First-principles data

scalar-relativistic r2SCAN run on isolated Cd⁰–La⁰ atom pair, lowest electronic state found, classical scattering by the repulsive part of the potential, Cd striking La at rest, by laboratory energy (remark: not checked against measurements) finished: S_n(E = 181 eV) = 500 eV Å², S_n(E = 543 eV) = 959 eV Å², S_n(E = 1809 eV) = 1840 eV Å², S_n(E = 5428 eV) = 2980 eV Å²